Calculated properties

surface-hydroxylated bixbyite-structured In₂O₃(111) bearing 3.4 bridge-bonded OH per nm², Ga atom (in C2H6GaO; bonded to O and C, and to 2 O of the surface) of the adsorbed product of the step O-GaEt2* + H2O → O-GaEt(OH)* + C2H6 (earlier: GaEt3 binds at O-H and loses Et as C2H6), coverage 0.56 per nm² by r2SCAN ΔSCF on r2SCAN+rVV10 geometries (remark: not checked against measurements; the product may have lower forms) => Ga 2p3/2 BE shift relative to Ga with 3 C neighbors in free GaEt3 molecules -1.30 eV, initial-state part of the Ga 2p3/2 shift (relative to Ga bonded to 3 C in gaseous GaEt3) -0.74 eV, final-state (screening) part of the Ga 2p3/2 shift (relative to Ga bonded to 3 C in gaseous GaEt3) -0.56 eV
the reaction Rh(C2H4)2(acac)* → Rh(C2H4)(acac)* + C2H4* on Rh(111) precovered with 23.5 B per nm², 1.57 nm² cell, acac: acetylacetonate by rev-vdW-DF2 (remark: this method missed its lab check on clean surfaces' barriers; the layer has a lower arrangement that the search missed; the surface itself rearranges; the search may have missed a lower arrangement of the layer; it binds differently on the clean surface; the clean surface's value is doubtful) => transition-state energy relative to that on the clean surface, both referenced to the gas phase 0.34 eV
zircon (ZrSiO₄), molybdenum substituting for zirconium by DD-RSH-CAM (remark: less sure for a partly filled d or f shell; the carriers may be the host's own; a charge may not be stable) => charge-state transition level (-/2-) referenced to the VBM 6.92 eV, charge-state transition level (-/2-) under the CBM 1.08 eV
clean C54-TiSi₂(001), Cl atom (bonded to Ti of the surface) of reacted SiH3Cl (split into SiH3 (on Si and Ti) and Cl (on Ti)), coverage 0.64 per nm² by PBEsol ΔSCF on r2SCAN+rVV10 geometries (remark: not checked against measurements; the thin slab distorts; the surface is metastable, as it has a lower form; other products may be lower) => BE(Cl 2p3/2) + Φ(adsorbate-free surface) − BE(Cl 2p3/2, Cl bonded to Si in SiH₃Cl gas) -4.35 eV
perovskite cell of 8 BaZrO₃ units with 6 of its zirconium atoms replaced by tin, one quasi-random cell, stress-free, space group P4/mmm, pseudocubic axes a ≤ b ≤ c by DFT-LDA (remark: not checked against measurements; its symmetry isn't settled) => a-axis lattice constant 4.095 angstrom, lattice constant b 4.095 angstrom, cell parameter along the c axis 4.114 angstrom, cell volume per formula unit 69.00 Å³, mean interoctahedral B–X–B bond angle 180.0 deg
interstitial O near the interface of amorphous Al2O3 on amorphous InGa3Zn2O8, 6.9 Å into the amorphous InGa3Zn2O8 from interface 2, bonded to 2 O at charge +2, bonded to 1 Ga + 2 In at charge -2 by HSE06 hybrid DFT (remark: one site in one model; a metastable level; includes a wider rearrangement of the stack; the defect moves or rebonds away from this site; not converged with the cell's size; its depth differs with its charge; this method missed its lab check) => thermodynamic charge-state transition energy (-1/-2) measured from the valence band top of amorphous Al₂O₃ 0.92 eV, depth of the (-1/-2) defect level below the conduction band edge of amorphous Al₂O₃ 4.51 eV
amorphous Ga2O3, Ga atom (neighbours O at 1.89, 1.90 and 1.93 Å; nearest metal Ga at 2.99 Å; 2.29 Å from the defect) with the most spin in its sphere at an O vacancy holding one H (charge 0; as H on metal; the missing O was bonded to 4 Ga; nearest metals Ga at 1.7 Å, Ga at 2.2 Å, Ga at 2.2 Å, Ga at 2.3 Å and Ga at 3.4 Å) by r2SCAN meta-GGA (remark: a learned potential made the glass; this form is never the stable one in HSE06) => s contribution to the local spin moment in the PAW sphere 0.242 electrons, p component of the local spin magnetization in the PAW sphere 0.121 electrons, spin-up minus spin-down d occupation in the atom's PAW sphere -0.006 electrons
amorphous InGaZnO4 of low density (5.24 g/cm³), hydroxyl's O at interstitial H (charge +1) by r2SCAN with a full core hole (remark: such values missed their lab check; a learned potential made the glass; some sites aren't minima in HSE06; some sites include a lasting rearrangement of the glass) => O K-edge XAS centroid (528–548 eV, 1 eV broadening, calibrated to the measured ZnO peak), averaged over the 5 sites bonded to 1 In and 1 Ga 539.49 eV, O K-edge NEXAFS centroid position (528 to 548 eV, broadened by 1 eV, energy axis calibrated on the experimental ZnO peak, mean of the 3 absorbing sites with a first coordination shell of 1 In, 1 Ga and 1 Zn) 539.32 eV, 3-site mean of the normalised first moment M1/M0 of the O K-edge XAS for absorbers bonded to 3 Zn (528–548 eV integration window, 1 eV broadening, calibrated against the measured ZnO peak) 539.27 eV, shift in the O K-edge absorption threshold from that of the same atom with no defect, average of 36 sites 1.97 eV, O K-edge XANES onset shift vs. the same atom without the defect (min of 36 sites) 1.29 eV
Σ31 (51-60) twin boundary in WC-type TaN by r2SCAN + Landauer transport (remark: this method missed its lab check on pure metals' clean boundaries; a lower structure may exist; sensitive to the cell, as the crystal has few channels; may not be converged) => resistance-area product 230 fΩ m², mean electron reflectance 88.9 %, Landauer conductance per unit cross-sectional area 0.003860 ×10¹⁵ S/m²
cubic Al₃Sc (space group Pm-3m), Ge randomly substituted for Al, 2.9 per 100 lattice sites, or 4% of the Al sites by r2SCAN on PBEsol geometries => rough proportion of the projected density of states (PDOS) at the Fermi energy due to scandium 68 %, rough proportion of the projected density of states (PDOS) at the Fermi energy due to aluminum 29 %, rough proportion of the projected density of states (PDOS) at the Fermi energy due to germanium 3 %
HfO₂ on SiO₂/Si(110), Hf atom (bonded to 6 O at 1.86 to 2.57 Å; 2.5 Å from the defect's centre; 2.2 Å into the amorphous HfO2 from the SiO2/HfO2 interface nearest the channel's lower face) at interstitial H (charge +1; 1.2 Å into the amorphous HfO2 from the SiO2/HfO2 interface nearest the channel's lower face) in a stack by HSE06 ΔSCF (remark: atoms' shifts narrowly missed their lab check; one small model of the interface; without the defect, a final state kept from drawing electrons into an empty level; a final state kept from drawing electrons into an empty level; the frozen core made Hf's shifts 21% too large in test molecules) => ΔEB(Hf 4f) relative to the same atom in the defect-free system 0.48 eV
Cu substituting for Sc at the coincidence interface of Al3Sc(111) with Ru(0001), one solute atom per 0.87 nm², matched at 3:13 surface cells, rotated by 16.1°, Ru strained by 2.7% and 2.7% by RPBE (remark: the same calculation in r2SCAN missed its lab check; an idealized interface, with no sites tried inside the Ru; the conductor would break within itself first) => solute-induced change in the work of separation per solute atom in the Rice-Wang model, solute on the Ru side after fracture (negative = embrittling) 1.75 eV